Within r2SCAN, Ag2Te2Se (R-3m) is found to have an oxygen adsorption energy calculated with the r²SCAN functional of 1.932 eV, an OOH adsorption energy (r2SCAN) of 4.17 eV and a r2SCAN adsorption energy of O relative to that of OOH of -2.23 eV.
Within r2SCAN, WIr2 (Cmcm) is found to have a crystal density of 21.50 g/cc, a formation energy ΔE_cp relative to the most competing phases of 60 meV per atom, a cohesive energy of 7.71 eV atom⁻¹ and a total density of states (TDOS) at E_F of 0.54 per eV per atom.